Simulation summary

Compound  Symmetry  Functional  Mean bond length between the Cu site and its 3 nearest neighbours [Å]
Ba$_3$Cu$_2$P$_4$  C2/m, no. 12  DFT-PBEsol  2.307